Calculated properties

thermal ALD of copper on Cu(111) with [CuCl]3 as the precursor and SiH4 as the co-reactant, doses: 10 Pa for 2 s then 100 Pa for 10 s, with 5 s purges / a mean-field microkinetic model on optB88-vdW//rev-vdW-DF2 (worse than guessing on published processes) (remark: this model missed its lab check; growth may be false or begin too cold, as the functionals may put it too far downhill; some by-products' volatility is assumed; unlimited, CVD-like growth from an endless supply of gas; growth counts as unlimited only by its amount, and may be saturated) / net growth per cycle (GPC) of Cu at 200 °C: 38 atoms/nm² / net growth per cycle (GPC) of Cu at 300 °C: 43 atoms/nm² / net growth per cycle (GPC) of Cu at 400 °C: 42 atoms/nm²